Computed values

| compound | symmetry | case | method | remark | result |
|---|---|---|---|---|---|
| a-InGaZnO (In:Ga:Zn = 1:3:2) with one O atom replaced by Cl | - | at an O site originally bonded to Ga at 1.89 Å, Zn at 1.99 Å, Zn at 1.99 Å, Zn at 2.00 Å | HISS | a learned potential made the glass; not checked against measurements; one site in one model; may include the glass's own relaxation; includes a lasting rearrangement of the glass | Fermi level, counted upwards from the conduction band minimum, at which the ion takes two electrons and parts into a neutral O vacancy and a distant ion (charge +1) 0.08 eV |
| LaCu2Si2 | I4/mmm | - | TASK | not checked against measurements | areal ballistic conductance for transport normal to the (001) plane 0.499 ×10¹⁵ S/m²; areal ballistic conductance for transport normal to the (100) plane 0.476 ×10¹⁵ S/m²; areal ballistic conductance for transport normal to the (110) plane 0.447 ×10¹⁵ S/m²; areal ballistic conductance for transport normal to the (101) plane 0.484 ×10¹⁵ S/m²; areal ballistic conductance for transport normal to the (111) plane 0.459 ×10¹⁵ S/m²; mean ballistic G/A, averaged over all planes 0.487 ×10¹⁵ S/m² |
| vacant O site near the boundary between non-crystalline HfO2 and non-crystalline Al2O3 | - | 5.5 Å into the amorphous HfO2 from interface 1, at a site bonded to 3 Hf, Fermi level at the VBM of amorphous HfO2, against O2 molecules | r2SCAN meta-GGA | one site in one model; not converged with the cell's size; not checked against measurements | E_form(q = +1) 3.25 eV |
| Ir | Fm-3m | solute Sn on the (111) surface, unreconstructed, with the B step (close-packed, with a triangular microfacet), on the vicinal (332) surface with terraces 12.5 Å wide, one Sn per 8.1 Å of step, with Sn in place of a top-layer Ir atom in the terrace's middle | DFT (PBEsol) | converged only to about 0.04 eV | work function change relative to the clean surface -0.19 eV |